| Compound | Space group | Case | Method | Remark | Result |
|---|---|---|---|---|---|
| monoclinic Na<sub>3</sub>BO<sub>3</sub> | P2<sub>1</sub>/c, no. 14 | conduction-band electrons | r²SCAN with spin–orbit coupling | - | peak relaxation-time-normalized power factor at room temperature 3.0 ×10¹⁰ W/(m K² s); peak relaxation-time-normalized power factor at 600 K 8.3 ×10¹⁰ W/(m K² s); peak relaxation-time-normalized power factor at 900 K 15 ×10¹⁰ W/(m K² s) |
| hexagonal Tb<sub>3</sub>WO<sub>6</sub>(BO<sub>3</sub>) | P6<sub>3</sub>, no. 173 | - | DFT-r2SCAN | 4f levels left out | energy above the convex hull 3 meV per atom; density ρ 8.11 g/cm³; heat of formation with spin-orbit effects included -3.335 eV/atom |